A (10-13)-oriented surface of DyAuGe (dysprosium gold germanide) (P6_3mc, No. 186) was studied in r2SCAN meta-GGA, where its surface energy equals 1.28 J/m².